{"formula": "CH₄ on fluorine-treated hexagonal La₂O₃(0001), F density 15.0 nm⁻²", "case": "coverage 0.83 per nm², intact", "xc": "r²SCAN+rVV10", "remark": "one of several forms of this termination; the surface is metastable, as it has a lower form", "shortest bond length between an C atom of the adsorbate and an La atom of the surface [Å]": 3.19, "largest change in C-H bond length on adsorption [Å]": 0.004}